First-principles data

Q: What does HSE06 give for Be2NaKF6 [#15]?
A: The calculated min. direct gap is 9.67 eV and the calculated band-gap energy (incl. SOC) is 9.67 eV.

Task: estimate the r2SCAN result for TlAc(SeO4)2 [C2/m].
Answer: 6s orbital population per Tl atom (occupied states) 1.9, centre of gravity of the occupied Tl 6s states with respect to the top of the valence band -1.50 eV, 6p orbital population per Tl atom (occupied states) 0.4, centre of gravity of the occupied Tl 6p states with respect to the top of the valence band -2.51 eV, 6d orbital population per Ac atom (occupied states) 0.9 and centre of gravity of the occupied Ac 6d states with respect to the top of the valence band -3.27 eV

Q: What does r2SCAN give for Sn4Pd3IrCa2 [#115]?
A: The average net Bader charge per Ca atom is 1.45 e, the average net Bader charge per Ir atom is -1.10 e, the average net Bader charge per Pd atom is -0.91 e and the average net Bader charge per Sn atom is 0.23 e.

Q: What does r2SCAN+rVV10 give for vacancy-ordered double perovskite Cs2TeCl6?
A: The compression modulus is 16 GPa.

Q: What does r2SCAN give for MgP2O6 [C2/c]?
A: The energy spacing of the two uppermost valence bands is 0.01 eV.

Task: estimate the r2SCAN shifted to the HSE06 gap result for Cu3AgF7 [#2].
Answer: refractive index at 589 nm in a direction 27° from the b axis 1.62, n at 589 nm along the indicatrix axis 18° from the crystallographic c axis 1.68 and principal refractive index at 589 nm (41° from a) 1.78

Task: estimate the r2SCAN+rVV10 result for CrPTeS3 [#12].
Answer: principal EFG component Vzz at the Te site 59.7 ×10²¹ V/m² and tellurium electric field gradient (EFG) asymmetry parameter 0.19

Q: What does r2SCAN+U give for ReCeBa2O6 [#12]?
A: The net magnetic moment μ is 0.00 μ_B/atom.